Computed values

The Zr-O pair (Zr(In)–O(i)) in bixbyite indium(III) oxide (in its lowest form at each charge) was studied in DFT-r2SCAN (remark: not checked against measurements), where its lowest eigenvalue of the elastic dipole tensor in charge state -1, with the Fermi level at the VBM (positive for lattice expansion) equals 4.0 eV, its middle of the three eigenvalues of the elastic dipole P, charge state q = -1, Fermi level pinned at the VBM, P > 0 for expansion equals 8.6 eV and its maximum eigenvalue of the elastic dipole tensor P_ij for q = -1 and E_F = E_VBM (positive = expansive) equals 9.2 eV.